Calculated properties

We ran HSE06 on Ta$_2$Co$_3$NiSi$_4$ in C222 (lattice parameters set to Hf$_2$Co$_3$NiSi$_4$ values) and found that its electronic density of states near the Fermi level (within about 0.2 eV) is 0.377 states/eV per atom. We ran r2SCAN on Ca3CdO4 in Pmmm and found that its volume is 13.7 Å^3/atom. When Nb$_2$MoGe$_2$Si$_4$ in C2 (at 6 GPa) is calculated with PBEsol, the volume is 14.1 Å^3/atom. We ran PBEsol on HfZrIr$_2$Co$_2$In$_2$ in P-4m2 ((001) in-plane biaxial strain of -2.4%) and found that its volume is 15.8 Å^3/atom. When NbSn2Se2S4 in C2/m (+1.5% biaxial strain in the (001) plane) is calculated with r²SCAN+D3(BJ)-ATM, the electronic density of states near the Fermi level (within about 0.2 eV) is 0.245 states/eV per atom, the strain energy per atom is 2.718 meV per atom and the average in-plane stress (tensile positive) is 1.166 GPa. When BaLa$_2$MgS$_5$ in I4/mcm (uniaxially strained by +2% along [110]) is calculated with WC, the calculated energy gap is 1.30 eV. We ran rev-vdW-DF2 on Pt$_2$TaTe$_6$ in C2/m and found that its volume is 26.9 Å^3/atom. We ran HSE06+D3 on C$_2$HgN$_2$Se$_2$ in C2/m and found that its volume is 23.1 Å^3/atom.